Calculated properties

GaN (P63mc) with Hf on 6.25% of the Ga sites (2.7×10²¹ cm⁻³), periodic array of neutral dopants, at the undoped r2SCAN lattice, no spin-orbit coupling / LAK on r2SCAN geometries (remark: not checked against measurements; the mass is rough, as the band is strongly mixed) / Fermi velocity relative to that of the undoped band, corrected for supercell zone folding 0.84
wurtzite GaN (P63mc), Al on Ga's site next to a vacancy of Ga, charge -3, C1 symmetry, local vibrational mode: the 2nd highest of 5 found about its light atoms, mostly of atoms other than the defect's Al / HSE06 at r2SCAN's lattice (remark: may lie within the host's longitudinal optical band) / harmonic vibrational frequency 772 cm-1
the aqueous cleavage of the Si-Br bond of Si(SiH3)3-Br (a cluster model of silicon after a halogen's etch) by F⁻, 2 further explicit waters, etchant at 1 mol/L, associative path / LC-ωPBE-D3(BJ)/SMD//B3LYP-D4 (remark: this method missed its lab check; rough, as its top isn't a saddle) / effective activation Gibbs energy at 25 °C (maximum rise above the lowest preceding minimum, reactants included) 32.0 kJ mol⁻¹ / per-bond log10 TST rate (rate in s⁻¹) for 1 M etchant at T = 25 °C 7.2
wurtzite AlN (P63mc), Si on Al's site next to Ti on Al's site, in its lowest form at each charge / DD-r2SCAN (remark: not checked against measurements) / relaxation volume in charge state 0 3.7 Å3 / slope of the defect formation energy versus biaxial strain in the (001) plane (tensile positive) for charge state 0 -154 meV/% / rate of change of the formation energy with uniaxial-stress tensile strain along [100], q = 0, lowest value over orientations -76 meV/% / highest slope of formation energy vs. tensile strain among defect orientations, uniaxial stress along [100], charge 0 -43 meV/%
a-InGaZnO₄, O atom (bonded to 2 In, 1 Ga and 1 Zn; 2.90 Å from the defect) at interstitial H (charge -1; as H on metal; nearest metals Zn at 1.6 Å, In at 1.9 Å, Zn at 2.5 Å, Ga at 3.5 Å and Ga at 3.5 Å) / DFT (r2SCAN) (remark: such values missed their lab check; a learned potential made the glass; usually not the lowest form at this charge) / ¹⁷O quadrupole coupling C_Q (eQV_zz/h) 1.68 MHz / quadrupolar asymmetry 0.21
Co (Fm-3m), (111) surface, unreconstructed / r2SCAN+rVV10 on rescaled PBEsol geometries (remark: not checked against measurements) / surface energy γ 2.70 J m-2; vs measured: Co (Fm-3m): mean surface energy 2.282 J/m² (high temperature, near melting point)
OH-covered (0001) face of α-Al₂O₃ bearing 15.3 bridging OH groups per square nanometre, ordered monolayer of the silanetriol C6H3F5O3Si (O-H* + R-Si(OH)3 → O-Si(OH)2R* + H2O, R = pentafluorophenyl) / r2SCAN+rVV10 on rev-vdW-DF2 geometries (remark: this kind of calculation missed its lab check; the silanes aren't cross-linked) / energetically most favourable coverage on a per-molecule basis, of 2.56 and 3.41 2.56 molecules/nm²
Co(CH₂CHCH) adsorbate on the Co/Si-terminated CoSi₂(110) facet / rev-vdW-DF2 (remark: some starts fell apart, so it may be short-lived) / longest C–C bond in the adsorbed species 1.51 angstrom
reaction Rh(acac)(cod)* → Rh(cod)* + acac* on Rh(111) precovered with 15.9 Zn per nm², 1.57 nm² cell, acac: acetylacetonate, cod: 1,5-cyclooctadiene / harmonic transition-state theory on r2SCAN+rVV10//rev-vdW-DF2 (remark: the same calculation in rev-vdW-DF2 missed its lab check on clean surfaces' barriers; the slab's lower magnetic state isn't used; may be too fast, as any rise to the separated fragments isn't counted) / log10 of the forward rate constant in s⁻¹ at 200 °C 12.9 / log10 of the forward rate constant in s⁻¹ at 300 °C 13.0 / log10 of the forward rate constant in s⁻¹ at 400 °C 13.1 / log10 of the reactive sticking coefficient at 300 °C 0.0
amorphous In-Ga oxide (In:Ga = 2:1), O atom (neighbours Ga at 1.84 Å (which has 4 O), Ga at 1.89 Å (4 O), In at 2.18 Å (5 O); 3.05 Å from the defect) at an O vacancy holding one H (charge -1; as H on metal; the missing O was bonded to 1 In and 2 Ga; nearest metals In at 1.5 Å, Ga at 2.1 Å, Ga at 2.1 Å, In at 3.2 Å and Ga at 3.4 Å) / HSE06 on r2SCAN geometries (remark: such values missed their lab check; a learned potential made the glass; the structure isn't a minimum in HSE06; it may ionize in a larger cell; metals trap two of the electrons, and in HSE06 such forms are almost never as stable as charge +1) / ¹⁷O quadrupole coupling C_Q (eQV_zz/h) 5.33 MHz / quadrupolar asymmetry 0.32
thermal atomic layer deposition of W on W(110) from WOCl₄ and CH₃CH₂OH, with WOCl₄ dosed first, doses: 10 Pa for 2 s then 100 Pa for 10 s, with 5 s purges / a mean-field microkinetic model on rev-vdW-DF2 (worse than guessing on published processes) (remark: this model missed its lab check; no growth of W, with solid WCl3 favoured; that may be false, as this functional puts deposition too far uphill) / net growth per cycle of tungsten at a deposition temperature of 200 °C 0.00 atoms/nm²
freestanding (211)-oriented antipolar Pbca Hf₀.₅Zr₀.₅O₂ thin film with a thickness of 5 cation layers, indexed with a = 10.0 Å, b = 5.2 Å, c = 5.1 Å, alternating Hf/Zr layers, coverage of 3 HF per 90 Å² surface cell on each side / r2SCAN+rVV10 (remark: not checked against measurements; sensitive to the arrangement of H) / mean bond length of F bound to 1 cation (at the face with the lower vacuum level) 2.01 Å / mean Bader charge of F bound to 1 cation (at the face with the lower vacuum level) -0.76 e / ⟨M–F⟩ bond length of 2-coordinated F at the lower-vacuum-level termination 2.19 angstrom / mean net Bader charge of F with 2 nearest-neighbor cations at the face with the lower E_vac -0.78 e / ⟨M–O⟩ bond length of 3-coordinated O at the lower-vacuum-level termination 2.14 angstrom / mean net Bader charge of O with 3 nearest-neighbor cations at the face with the lower E_vac -1.31 e